Computed values

Nb3Ir (Pm-3n), Al_Nb, 1 in every 24 substituted
functional: r2SCAN
lattice constant a: 5.137 Å
avg. dopant–NN distance (14 neighbors): 2.971 Å
relative change in volume per atom: -0.617 %

ordered W0.2Mo0.8S0.8Se1.2, Br_Se (site 1 of 6) in a sheet, 1 in every 12 substituted
functional: MS1
remark: doubtful: it includes the strain energy of another functional's geometry
substitution energy E_sub: 1.56 eV

B-Nb2O5 (C2/c), V substituting for Nb, 5% V
functional: DD-r2SCANH
calculated maximum gap around the Fermi energy: 4.198 eV
calculated energy separation between the highest filled and lowest empty states: 4.198 eV
measured: undoped Nb2O5 (amorphous): band gap = 3.4 eV

CsPdCl3 (110) surface (Ibam), 8.3 Å thick film
functional: r2SCAN
calculated electronic band gap: 1.58 eV

Ag2GeSeTe2 (Cmc21)
functional: HSE06
calculated electronic band gap: 0.67 eV

ordered Hf0.25Zr0.25Ti0.5Se2, Br_Se (next to 2 Ti and 1 Zr) in a sheet, 1 in every 32 substituted
functional: MACE-MPA-0 (machine-learned potential)
substitution energy E_sub: -0.72 eV

HfTiRh6In4 (Amm2)
functional: TM
electronic density of states near the Fermi level (within about 0.4 eV): 0.490 states/eV per atom

TiCr2S6 (C2/m)
functional: r2SCAN+rVV10
electronic density of states near the Fermi level (within about 0.4 eV): 0.439 states/eV per atom
spin polarisation near the Fermi level: 56.03 %
maximum spin magnetic moment on a single atom: 2.716 μ_B

BeNaAgSiSe4 (I-4)
functional: WC
remark: doubtful: it includes the strain energy of another functional's geometry
formation enthalpy: -0.57 eV/atom

Pb3Zr2SnO9 (Cm)
functional: r2SCAN
calculated electronic band gap: 3.50 eV

Ca3PtGa3Sn2 (P31m), neutral Sn_Ga, simulation box of 27 atoms
functional: r2SCAN
electronic density of states near the Fermi level (within about 0.4 eV): 0.272 states/eV per atom

ordered Y3GeSe1.5S0.5 (P-1), neutral V_Ge, 36-atom supercell, referenced to the pure elements
functional: r2SCAN
E_form: 2.99 eV

SrPt4Sb6 (C2/c)
functional: optB88-vdW
remark: doubtful: it includes the strain energy of another functional's geometry
formation enthalpy: -0.50 eV/atom

PdNi2Ge2 (P1), Au_Pd (12-fold site), 1 in every 6 substituted
functional: HSE06
electronic density of states near the Fermi level (within about 0.4 eV): 0.284 states/eV per atom

CsKZn2P2 (C2/m)
functional: r2SCAN
lattice constant a: 7.059 Å
b-axis length: 4.077 Å
lattice parameter c: 10.93 Å
mass density: 3.852 g/cc
mean nearest-neighbour distance: 2.771 Å
average distance between P and its 3 nearest neighbours: 2.353 Å

Pd5Au (010) surface (C2/m), 4.1 Å thick film
functional: HSE06
remark: doubtful
electronic density of states near the Fermi level (within about 0.2 eV): 0.878 states/eV per atom

Mg5Pt6Al (001) surface (Immm), 12.4 Å thick film
functional: OFR2
electronic density of states near the Fermi level (within about 0.2 eV): 0.405 states/eV per atom

silica (C2/m), Ga_Si (site 2 of 3), 1 in every 12 substituted
functional: MACE-MPA-0 (machine-learned potential)
substitution energy E_sub: 4.39 eV

Fe3Co8NiPd (Cm)
functional: SCAN+rVV10
remark: doubtful: it includes the strain energy of another functional's geometry
formation enthalpy: -0.05 eV/atom

Sr3Fe2SnO9 (P-3), neutral V_Sr (site 2 of 2), simulation box of 45 atoms
functional: vdW-DF-cx
electronic density of states near the Fermi level (within about 0.4 eV): 0.265 states/eV per atom
spin polarisation near the Fermi level: -7.91 %
total spin moment m_s of the cell: 21.75 μ_B
maximum spin magnetic moment on a single atom: 3.205 μ_B

ScAu2Si (Cmcm), (110) surface, 11.1 Å film
functional: optPBE-vdW
electronic density of states near the Fermi level (within about 0.2 eV): 0.546 states/eV per atom

Y4Ru3Ni (100) surface (I4/mmm), 7.1 Å thick film
functional: HISS
vacuum work function: 3.77 eV

Pt4MgGa5 (Cm)
functional: PBEsol
electronic density of states near the Fermi level (within about 0.4 eV): 0.266 states/eV per atom
mixing energy relative to Pt2Mg3 and Pt2Ga3 in the P-3m1 structure: -36.79 meV atom⁻¹

NbWCo4 (P-3m1), neutral O interstitial, 36-atom cell
functional: r2SCAN
electronic density of states near the Fermi level (within about 0.4 eV): 1.274 states/eV per atom

Bi2Ge3O9 (P63/m), Ir_Ge, 1 in every 6 substituted
functional: HSE06
remark: doubtful: two programs disagree under PBEsol
substitution energy E_sub: 5.14 eV

Ti2O3 (Immm), P substituting for O (site 1 of 2), 1 in 27
functional: r2SCAN
substitution energy E_sub: 5.79 eV

V2GaC (P63/mmc), Pb substituting for Ga, 1 in 8
functional: PBEsol
electronic density of states near the Fermi level (within about 0.4 eV): 0.601 states/eV per atom

Hf2ZrNbS8 (Pm)
functional: HISS
electronic density of states near the Fermi level (within about 0.4 eV): 0.213 states/eV per atom

Hf6PtSe2 (10-10) surface (P-62m), 19.2 Å thick film
functional: HSE06
vacuum work function: 3.84 eV

FeCo3Ga4 (P4/mmm)
functional: r2SCAN
remark: doubtful
electronic density of states near the Fermi level (within about 0.4 eV): 0.478 states/eV per atom
spin polarisation near the Fermi level: -13.74 %
maximum spin magnetic moment on a single atom: 2.654 μ_B

LuInI6 (C2)
functional: r2SCAN+D3(BJ)
average volume per atom: 40.8 Å3/atom

SrZnB2O5 (C2), neutral B vacancy, 27-atom cell, from the pure elements
functional: PET-OMat-S (machine-learned potential)
E_form: 8.12 eV